a learned potential, on a structure that the potential relaxed and DFT didn't predicts that MgN4Nb2 [Cm] has a volume of the MLFF-optimized structure without DFT optimization of 11.64 Å³ per atom, an energy of formation ΔE_f from a machine-learned interatomic potential at the geometry optimized with that potential rather than DFT of -0.850 eV atom⁻¹ and an energy relative to competing phases from a machine-learning potential, on a geometry optimized with the potential but not with DFT of 196 meV per atom. a learned potential, on a structure that the potential relaxed and DFT didn't gives Cu3O4 [Pnnm] a volume of the MLFF-optimized structure without DFT optimization of 11.17 Å³ per atom, an energy of formation ΔE_f from a machine-learned interatomic potential at the geometry optimized with that potential rather than DFT of -0.535 eV atom⁻¹ and an energy relative to competing phases from a machine-learning potential, on a geometry optimized with the potential but not with DFT of 128 meV per atom. a learned potential, on a structure that the potential relaxed and DFT didn't predicts that Mn2O4Pb [Ama2] has a volume of the MLFF-optimized structure without DFT optimization of 12.27 Å³ per atom, an energy of formation ΔE_f from a machine-learned interatomic potential at the geometry optimized with that potential rather than DFT of -1.727 eV atom⁻¹ and an energy relative to competing phases from a machine-learning potential, on a geometry optimized with the potential but not with DFT of 59 meV per atom. a learned potential, on a structure that the potential relaxed and DFT didn't predicts that TlAgF6 [P-1] has a volume of the MLFF-optimized structure without DFT optimization of 13.35 Å³ per atom, an energy of formation ΔE_f from a machine-learned interatomic potential at the geometry optimized with that potential rather than DFT of -1.346 eV atom⁻¹ and an energy relative to competing phases from a machine-learning potential, on a geometry optimized with the potential but not with DFT of 39 meV per atom. a learned potential, on a structure that the potential relaxed and DFT didn't gives CuLiSi [P6_3/mmc] a volume of the MLFF-optimized structure without DFT optimization of 12.94 Å³ per atom, an energy of formation ΔE_f from a machine-learned interatomic potential at the geometry optimized with that potential rather than DFT of -0.114 eV atom⁻¹ and an energy relative to competing phases from a machine-learning potential, on a geometry optimized with the potential but not with DFT of 82 meV per atom.